Task: estimate the PBEsol ΔSCF on r²SCAN geometries result for Pt on Ge's site in diamond-cubic Ge (space group Fd-3m) (at the measured lattice, charge 0, atom: Ge with 1 Pt at 2.39 Å and 3 Ge at 2.44 to 2.49 Å, 2.4 Å from the defect) (remark: such values missed their lab check; the ground state's spin is unsure; one k-point can split like atoms by about 0.3 eV; less sure, as charge may have moved towards the hole).
Answer: binding-energy shift of the Ge 2p photoemission peak from its position in the defect-free material -0.19 eV

Q: What does PBEsol on HSE06 geometries give for a complex of a substitutional Li impurity at the Mg site and a substitutional Ga impurity at the Mg site in cubic MgO (space group Fm-3m) (charge +1, spin 1/2, about Cs symmetry, nucleus: O with 5 Mg at 2.06 to 2.10 Å and 1 Li at 2.10 Å, 2.98 Å from the atom with the most spin, mean of 2 alike) (remark: HSE06, which gave the structure, may spread the hole too far)?
A: The ¹⁷O isotropic hyperfine coupling constant is -2.24 MHz, the ¹⁷O anisotropic hfi parameter (A∥ − a)/2 is -9.37 MHz, the e²qQ/h for ¹⁷O is -1.03 MHz and the integrated spin magnetization in the atom's Voronoi volume is 0.061 electrons.

Q: What does PBEsol ΔSCF on r²SCAN+rVV10 geometries give for an N atom (bonded to 2 C and Hf) of intact adsorbed Hf(NEtMe)4 on uncovered (110) face of molybdenum (θ = 0.65 nm⁻²) (remark: not checked against measurements; the hole is probably overscreened in this small cell; a charge-transfer final state, so the main line may lie higher)?
A: The core-level N 1s binding-energy shift (relative to N bonded to 2 C and Hf in gaseous Hf(NEtMe)4, after adding the adsorbate-free surface's work function) is 0.10 eV.

Task: estimate the r²SCAN+rVV10 with HSE06 band edges result for Pb on Mo's site in 2H-MoTe2 (space group P63/mmc) (remark: a charge may not be stable; a further charge may be stable).
Answer: lowest stable charge state -2 e

Q: What does r²SCAN on r²SCAN+rVV10 geometries give for the reaction Si-O + NH3 → Si-NH2 + H-O of one molecule with one Si-O bond in CaMgSi2O6 in non-crystalline form (for cleavage of one typical Si–O bond of length 1.68 Å, Si center bound to 4 O, departing O bound to 2 Si and 1 Ca, angles at O of 89° and 124° to the bond) (remark: the same calculation in r2SCAN+rVV10 missed its lab check on reaction energies; a learned potential made the glass; other bonds change too; the search is unsure in glasses with a metal; includes a lasting rearrangement of the glass)?
A: The net reaction energy E_rxn (reference: molecule in vacuum and empty glass matrix, negative values favorable) is 1.40 eV.

Task: estimate the result of a mean-field microkinetic model on r²SCAN+rVV10//rev-vdW-DF2 (worse than guessing on published processes) for thermal ALD of CuAl2 on Al/Cu-terminated θ-CuAl2(101) from Cu(hfac)(vtms), then Al(C2H5)3 (doses: 10 Pa for 2 s then 100 Pa for 10 s, with 5 s purges, hfac: hexafluoroacetylacetonate, vtms: vinyltrimethylsilane, SiC5H12) (remark: this model missed its lab check; the precursor already loosens a ligand as it lands; the model has no sink for the precursor's carbon, so any that stays limits growth; saturation is unsure, as dense layers rebuild the surface; no growth of CuAl2, with solid AlF3 favoured; that may be false, as this functional puts deposition too far uphill).
Answer: net growth per cycle (GPC) of Al at 100 °C 0.00 atoms/nm² and net growth per cycle (GPC) of Cu at 100 °C 0.00 atoms/nm²

Q: What does ωB97X-D3(BJ) give for the transition state of the gas-phase addition VOCl3 + BCl3 → V(BCl2O)Cl4 (singlet path, step 1 of 2)?
A: The r_B–Cl (bond cleaved in the reaction) is 2.01 Å, the Mayer bond order of the reaction's scissile B–Cl bond is 0.68, the V–Cl distance (bond formed in the reaction) is 2.39 Å, the vanadium-chlorine bond order from Mayer analysis for the bond that the reaction forms is 0.74, the B–O distance (bond formed in the reaction) is 1.47 Å and the boron-oxygen bond order from Mayer analysis for the bond that the reaction forms is 0.85.

Q: What does HSE06 give for a complex of a substitutional Cl impurity at the O site and a substitutional Ca impurity at the Zr site in m-ZrO2 (charge 0, spin 1/2, on the O site with 3 Zr at a mean 2.09 Å, about C1 symmetry, nucleus: Cl with 3 O at 2.43 to 2.68 Å, 3 Zr at 2.48 to 2.87 Å and 1 Ca at 2.59 Å, part of the defect, 2.43 Å from the atom with the most spin) (remark: this charge is never the stable one; the isotropic part lacks core polarization; in a test radical the isotropic part was over 25% off the all-electron value)?
A: The isotropic part of the ³⁵Cl hyperfine interaction is 56.7 MHz and the anisotropic HFCC b for ³⁵Cl (A∥ = a_iso + 2b) is 26.8 MHz.